We ran r2SCAN+rVV10//rev-vdW-DF2 on gaseous Zr2(C8H13O3)2(OiPr)6 in the saturated vapor over solid Zr2(C8H13O3)2(OiPr)6 (C8H13O3 has SMILES CC([O-])=CC(=O)OC(C)(C)C) (crystalline molecular solid, P-1 symmetry, primitive-cell Z = 2) (remark: the same calculation in rev-vdW-DF2 missed its lab check on differences between like compounds; melting and decomposition are ignored; a very soft mode may overstate the entropy and pressure) and found that its gas-phase mole fraction at the 1 Torr saturation temperature is 0.43.
We ran r2SCAN-D4//rev-vdW-DF2 on gaseous In2(mmp)2(Me)4 in the saturated vapor over solid In2(mmp)2(Me)4 (crystalline molecular solid, P21/c symmetry, primitive-cell Z = 2) (remark: the same calculation in rev-vdW-DF2 missed its lab check on differences between like compounds; melting and decomposition are ignored; this method overstates metal-organics' vapor pressures, on average over tenfold) and found that its gas-phase mole fraction at the 1 Torr saturation temperature is 1.
We ran rev-vdW-DF2 on gaseous Mg2(thd)2(dmamp)2 in the saturated vapor over solid Mg2(thd)2(dmamp)2 (1 formula unit per primitive cell of the P-1 molecular crystal) (remark: this method missed its lab check on differences between like compounds; melting and decomposition are ignored; this method overstates metal-organics' vapor pressures, on average over tenfold; a very soft mode may overstate the entropy and pressure; this functional's sublimation energies depend on the pseudopotentials) and found that its gas-phase mole fraction at the 1 Torr saturation temperature is 1.
We ran PBE0-D4//rev-vdW-DF2 on gaseous Al2(C17H32N3)2(OMe)2(Me)2 in the saturated vapor over solid Al2(C17H32N3)2(OMe)2(Me)2 (C17H32N3 has SMILES CCN(CC)C(=NC1CCCCC1)[N-]C1CCCCC1) (crystalline molecular solid, C2/c symmetry, primitive-cell Z = 2) (remark: the same calculation in rev-vdW-DF2 missed its lab check on differences between like compounds; melting and decomposition are ignored; this method overstates metal-organics' vapor pressures, on average over tenfold) and found that its gas-phase mole fraction at the 1 Torr saturation temperature is 0.30.
When gaseous AlC3Cl2H9OSi in the saturated vapor over solid Al2(OSiMe3)2Cl4 (crystalline molecular solid, P21/c symmetry, primitive-cell Z = 2) is calculated with rev-vdW-DF2 (remark: this method missed its lab check on differences between like compounds; melting and decomposition are ignored; this method overstates metal-organics' vapor pressures, on average over tenfold; this functional's sublimation energies depend on the pseudopotentials), the gas-phase mole fraction at the 1 Torr saturation temperature is 5.8e-12.
We ran r2SCAN-D4//rev-vdW-DF2 on gaseous Ce2(OtBu)8 in the saturated vapor over solid Ce2(OtBu)8 (molecular crystal, space group P21/c, 2 formula units per primitive cell) (remark: the same calculation in rev-vdW-DF2 missed its lab check on differences between like compounds; melting and decomposition are ignored; this method overstates metal-organics' vapor pressures, on average over tenfold; a very soft mode may overstate the entropy and pressure) and found that its gas-phase mole fraction at the 1 Torr saturation temperature is 0.0021.
We ran r2SCAN+rVV10//rev-vdW-DF2 on gaseous BiBr3 in the saturated vapor over solid BiBr3 (layered structure, space group C2/m, 2 formula units per primitive cell) (remark: the same calculation in rev-vdW-DF2 missed its lab check on differences between like compounds; melting and decomposition are ignored) and found that its gas-phase mole fraction at the 1 Torr saturation temperature is 1.
We ran r2SCAN-D4//rev-vdW-DF2 on gaseous FeC8H28N2Si4 in the saturated vapor over solid Fe2(C4H14NSi2)4 (C4H14NSi2 has SMILES C[SiH](C)[N-][SiH](C)C) (molecular crystal, space group P-1, 1 formula unit per primitive cell) (remark: the same calculation in rev-vdW-DF2 missed its lab check on differences between like compounds; melting and decomposition are ignored; this method overstates metal-organics' vapor pressures, on average over tenfold; the crystal's bond lengths may be wrong, to judge by measurements) and found that its gas-phase mole fraction at the 1 Torr saturation temperature is 0.057.
We ran r2SCAN+rVV10//rev-vdW-DF2 on gaseous Al2(C4H11OSi)2(CH2SiMe3)4 in the saturated vapor over solid Al2(C4H11OSi)2(CH2SiMe3)4 (C4H11OSi has SMILES C[Si](C)(C)C[O-], CH2SiMe3 has SMILES C[Si](C)(C)[CH2-]) (molecular crystal, space group P-1, 2 formula units per primitive cell, hypothetical packing copied from the Ga analogue) (remark: the same calculation in rev-vdW-DF2 missed its lab check on differences between like compounds; melting and decomposition are ignored) and found that its gas-phase mole fraction at the 1 Torr saturation temperature is 1.
When gaseous Ho2C30H54O12 in the saturated vapor over solid Ho(O2CtBu)3 (chain structure, space group P63/m, an ordered model of a disordered crystal) is calculated with rev-vdW-DF2 (remark: this method missed its lab check on differences between like compounds; melting and decomposition are ignored; this method overstates metal-organics' vapor pressures, on average over tenfold; the volume may be wrong, to judge by measurements; a very soft mode may overstate the entropy and pressure; this functional's sublimation energies depend on the pseudopotentials), the gas-phase mole fraction at the 1 Torr saturation temperature is 0.047.
When gaseous Ga2(tBu)4(CH5N2)2 in the saturated vapor over solid Ga2(tBu)4(CH5N2)2 (CH5N2 has SMILES C[N-]N) (hypothetical molecular solid isotypic with the aluminum analogue, ordered approximant of a disordered crystal, P21/c, Z(primitive) = 2) is calculated with PBE0-D4//rev-vdW-DF2 (remark: the same calculation in rev-vdW-DF2 missed its lab check on differences between like compounds; melting and decomposition are ignored; this method overstates metal-organics' vapor pressures, on average over tenfold), the gas-phase mole fraction at the 1 Torr saturation temperature is 1.